HSE06 gives a Na-for-Sr substitution in rhombohedral SrZrPI (R3m, #160) (1 in every 7 substituted) (remark: doubtful: it includes the strain energy of another functional's geometry) a substitution energy of 0.7 eV.